First-principles data

According to r2SCAN, SmIn2Bi (space group P4/mmm) (remark: 4f moments left out) has a magnetic moment of 0.00 Bohr magnetons per atom.

At the r2SCAN+rVV10 level, HfZr2O (space group C2/c) shows a magnetic moment of 0.00 Bohr magnetons per atom.